[r2SCAN] TaMn2 (Fd-3m): mean Bader basin volume (Ta) = 15.7 Å³, mean Bader basin volume (Mn) = 12.8 Å³
[r2SCAN] KTP-type KSnO(AsO4), recoil-free γ-ray resonance absorption by tin-119: mean isomer shift against CaSnO3 or SnO2 = 0.05 mm/s